DFT results

r²SCAN gives GeSiS4 [I-4] a formation energy of -0.57 eV/atom.
r2SCAN+rVV10 predicts that Y8Ru4N3 [P4mm] has a volume per atom of 19.0 A^3/atom.
r²SCAN gives Li₈AlN [P3m1] a net magnetization of 0.00 Bohr magnetons per atom.
r²SCAN predicts that Ti2TaB4 [Pmm2] has a 300 K resistivity of 8-nm-wide square nanowires calculated with the r²SCAN functional of 26.6 μΩ-cm.
PBEsol predicts that Ca3Ag2ZnPb3 [P-6m2] has a calculated energy gap of 0.00 eV.
r2SCAN, of the electrons alone, at long wavelengths predicts that Cs₂LiAlF₆ [Fm-3m] has an index of refraction (n) of 1.502 and an optical birefringence of 0.000.
When Ca2Sb (I4mm) is measured, the density is 3.65 g/cm³ (single crystal). optB86b-vdW predicts that Ca₂Sb [I4/mmm] has a density ρ of 3.63 g/cm³, an E_compound − E_competing phases of -14 meV atom⁻¹ and an electronic DOS g(EF) of 0.22 per eV per atom.
HSE06 gives Ga₂(CN₂)₃ [R-3c] a calculated energy gap of 3.06 eV.
r2SCAN, of the electrons alone, at long wavelengths predicts that palladium diarsenide (PdAs₂) [C2/c] has an optical birefringence of 0.974 and an index of refraction (n) of 4.758.
PBEsol predicts that YMgGa [P4/nmm] has a phonon-limited resistivity along the most conductive direction at room temperature of 40.48 μΩ-cm, a resistivity anisotropy ρ_max/ρ_min of 2.15, a Ziman resistivity ρe-ph at T = 77 K of 8.82 μΩ-cm, a phonon-limited TCR at room temperature of 0.35 % per K, a Drude relaxation time at room temperature of 12.4 fs and a plasma frequency (PBEsol) of 2.83 eV.
r2SCAN+rVV10, from the optical spectrum predicts that Ba2SrHg2 [I4/mmm] has a free-carrier plasma frequency ωp of 3.38 eV.
r2SCAN+rVV10 predicts that NaNi₂As₂ [R-3] has a net magnetization of 0.00 Bohr magnetons per atom.
rev-vdW-DF2 gives CaBeAsI [P-3m1] a formation energy of -0.99 eV/atom.
As measured, LaOCl (P4/nmm) has a density of 5.41 g/cm³. r²SCAN predicts that tetragonal lanthanum oxychloride has a density ρ of 5.36 g/cm³, an E_compound − E_competing phases of -206 meV atom⁻¹ and an atomisation energy per atom of 6.20 eV/atom.
r2SCAN+rVV10 predicts that Ba7Ga4Sb9 [Pmmn] has a volume per atom of 35.0 A^3/atom.
r2SCAN, of the electrons alone predicts that LiReO4 [I41/a] has an index of refraction (n) of 1.771 and an optical birefringence of 0.071.